SCAN run on Pt in Fm-3m, at 3 GPa finished: density of states within about 0.2 eV of the Fermi energy = 1.575 states/eV per atom, Fermi velocity averaged over the Fermi surface = 4.720 10⁵ m/s
PBEsol run on tetragonal Th3Si2 in P4/mbm, -1% biaxial strain in the (100) plane finished: density of states within about 0.2 eV of the Fermi energy = 0.781 states/eV per atom, strain energy = 2.751 meV atom⁻¹, average in-plane stress (tensile positive) = -1.897 GPa